bixbyite Y₂O₃(111) fluorinated to 3.1 bridge-bonded F atoms nm⁻², surface Y atom (bonded to 5 O, and to O of the adsorbate; 1.4 Å below the adsorbate-free surface's top heavy atom; one of 3 alike) beside reacted HCOOH (split into CHO2 (on Y) and H (on O)), coverage 0.52 per nm² by r2SCAN+rVV10 (remark: other products may be lower) → shortest Y–O bond 2.17 Å, longest Y–O bond length 2.45 Å, yttrium–oxygen bond distance to the adsorbate 2.36 Å